First-principles data

Within PBE0-D3(BJ), the gas-phase reaction Y(EtCp)3 + NH3 → Y(EtCp)2(NH2) + EtCpH (remark: not checked against measurements) is found to have a reaction enthalpy at 298 K of 85.3 kJ/mol and a reaction entropy change at 298 K, 1 bar of 57 J/(mol K).

Within r2SCAN-D4//ωB97X-D3(BJ), the gas-phase protolysis MoH2Cp2 + HI → MoH2CpI + CpH (remark: the same calculation in ωB97M-V missed its lab check on transition metals' reaction enthalpies) is found to have an enthalpy of reaction at 298 K of 122.1 kJ/mol.

Within r2SCAN+rVV10//PBE0-D3(BJ), the gas-phase reaction Al(N(CH3)2)2Cl → Al(N(CH3)2)Cl + N(CH3)2 (remark: not checked against measurements) is found to have a reaction enthalpy at 298 K of 348.9 kJ/mol.

Within CCSD(T)//ωB97X-D3(BJ), the gas-phase formation of TiBr3Cl and Al(CH3)2Br from TiBr4 and Al(CH3)2Cl via ligand exchange (remark: not checked against measurements) is found to have an enthalpy of reaction at 298 K of 4.1 kJ/mol.